When TiHf2O6 (space group P-31m) is calculated with WC (remark: without LO-TO splitting), the top optical phonon is 745 cm-1. We ran PBEsol on Rb2La2SSe3 (space group P3m1) (on the lattice of Cs2La2SSe3) and found that its lowest optical phonon at the zone centre (negative if imaginary) is 26.10 cm⁻¹, its mean electronic relative permittivity is 5.094, its long-wavelength refractive index (mean over directions) is 2.257 and its birefringence (extraordinary less ordinary index) is -0.285. When GeHf3O8 (space group P2/m) is calculated with BLYP, the volume is 12.4 Å³/atom. When Zr$_{4}$C$_{2}$SbTe (space group P$\bar{6}$m2, no. 187) is calculated with r²SCAN (remark: doubtful: the average over energy may be far from the value at the Fermi level itself, and can even change the other way), the density of states within about 0.2 eV of the Fermi level is 0.361 states/eV per atom. When Rb2As2Cl3F5 (space group P1) is calculated with PBEsol, the elastic Debye temperature is 102.4 K. We ran LDA (VWN) on tetragonal FeNNi$_{2}$Zn (space group P4/mmm) and found that its calculated band gap is 0.00 eV. We ran PBEsol on tetragonal NaBO$_{2}$ (sodium metaborate) (space group I-42d) (remark: without LO-TO splitting) and found that its top optical phonon is 966 cm-1. We ran r²SCAN on monoclinic CTi$_{2}$Zr (space group C2/m) and found that its lattice constant a is 4.706 Å, its lattice constant b is 8.758 Å, its lattice constant c is 3.092 Å, its density is 5.185 g/cm³, its mean distance to the nearest neighbour is 2.158 Å and its mean distance from C to its 4 nearest neighbours is 2.093 Å.